Calculated properties

loss of one H atom from adsorbed N2H4 to the Mo(110) surface, leaving NH2NH* and H*, at a (CH3)3CN precoverage of 1.7 per nm², 1.75 nm² cell / harmonic transition-state theory on optB88-vdW//rev-vdW-DF2 (remark: the same calculation in rev-vdW-DF2 missed its lab check on clean surfaces' barriers) / log10 of the forward rate constant in s⁻¹ (200 °C) 8.4 / log10 of the forward rate constant in s⁻¹ (300 °C) 9.2 / log10 of the forward rate constant in s⁻¹ (400 °C) 9.7 / log10 of the backward rate constant in s⁻¹ (300 °C, per site at unit coverages) -3.3
NH2NH* fragmentation step giving NH2* + NH* on an Rh(211) slab / harmonic transition-state theory on r2SCAN+rVV10//rev-vdW-DF2 (remark: the same calculation in rev-vdW-DF2 missed its lab check on barriers; the slab's lower magnetic state isn't used) / log10 of the forward rate constant in s⁻¹ (200 °C) 6.8 / log10 of the forward rate constant in s⁻¹ (300 °C) 8.0 / log10 of the forward rate constant in s⁻¹ (400 °C) 8.9 / log10 of the backward rate constant in s⁻¹ (300 °C, per site at unit coverages) -7.4
the reaction Ru(C2H5)Cp(CO)2* + O* → Ru(C2H4)Cp(CO)2* + OH* on Ru(10-15) / harmonic transition-state theory on r2SCAN+rVV10//rev-vdW-DF2 (remark: the same calculation in rev-vdW-DF2 missed its lab check on barriers) / log10 of the forward rate constant in s⁻¹ (200 °C, per site at unit coverages) -9.5 / log10 of the forward rate constant in s⁻¹ (300 °C, per site at unit coverages) -5.7 / log10 of the forward rate constant in s⁻¹ (400 °C, per site at unit coverages) -3.0 / log10 of the backward rate constant in s⁻¹ (300 °C, per site at unit coverages) -18.8